Computed values

Within r2SCAN meta-GGA, AlNbIr₂ [P4/mmm] is found to have a calculated band gap of 0.00 eV. GaNbO₄ (gallium niobate) [C2/m] was studied in r2SCANh, where its calculated band gap equals 4.94 eV.